DFT results

A neutral Mg-on-Pt antisite (next to 4 Al and 8 Pt) in MgPt6Al (P4/mmm) (32-atom cell, from the pure elements) was studied in MS-PBEl (remark: doubtful: it includes the strain energy of another functional's geometry), where its formation energy equals -0.68 eV.
A neutral vacant aluminum site (10-fold site) in Al8 Pd4 Sr1 (C2/m) (26-atom cell, μ$_{i}$ = μ$_{i}$(pure element)) was studied in DFT-r2SCAN, where its formation energy equals 1.87 eV.
A neutral vacant copper site (8-fold site) in Ag1 Al1 Cu2 (P4mm) (32-atom cell, μ$_{i}$ = μ$_{i}$(pure element)) was studied in PET-OMat-S (machine-learned potential), where its formation energy equals 0.70 eV.
A neutral vacant barium site in B2 Ba1 Ir2 (I4/mmm) (25-atom cell, μ$_{i}$ = μ$_{i}$(pure element)) was studied in DFT-PBEsol, where its formation energy equals 3.04 eV.
Within DFT-r2SCAN, a neutral interstitial hydrogen atom in Ge2 Ti2 W1 (P4/mbm) (30-atom cell, μ$_{i}$ = μ$_{i}$(pure element)) is found to have a formation energy of -0.31 eV.
Within DFT-PBEsol, a neutral vacant cadmium site in Cd1 Se2 Te1 Zn2 (P3m1) (24-atom cell, μ$_{i}$ = μ$_{i}$(pure element)) is found to have a formation energy of 2.63 eV.
Within DFT-PBEsol, a neutral aluminum antisite on the gallium site (site 2 of 6) in Al1 Ga6 N3 P4 (R3m) (42-atom cell, μ$_{i}$ = μ$_{i}$(pure element)) (remark: doubtful: it includes the strain energy of another functional's geometry) is found to have a formation energy of -0.28 eV.
Within DFT-HSE06, a neutral N vacancy (next to 3 Al and 1 In) in In2AlN3 (P63mc) (48-atom cell, from the pure elements) (remark: doubtful: it includes the strain energy of another functional's geometry) is found to have a formation energy of 3.84 eV.
Within DFT-PBEsol, a neutral vacant silicon site (site 7 of 8) in Ge2 Si4 Sn1 (Imm2) (28-atom cell, μ$_{i}$ = μ$_{i}$(pure element)) is found to have a formation energy of 1.90 eV.
Within DFT-PBEsol, a neutral interstitial hydrogen atom in B2 Ni1 Ru2 (P4/mbm) (40-atom cell, μ$_{i}$ = μ$_{i}$(pure element)) is found to have a formation energy of 0.37 eV.
Within DFT-r2SCAN, a neutral vacant rubidium site in ordered Rb$_{0.5}$Na$_{0.5}$MgP (P4mm) (24-atom cell, μ$_{i}$ = μ$_{i}$(pure element)) is found to have a formation energy of 2.42 eV.
Within DFT (LDA), a neutral vacant aluminum site (6-fold site) in Al7 Cu2 Sc3 (C2/m) (36-atom cell, μ$_{i}$ = μ$_{i}$(pure element)) (remark: doubtful: it includes the strain energy of another functional's geometry) is found to have a formation energy of 1.86 eV.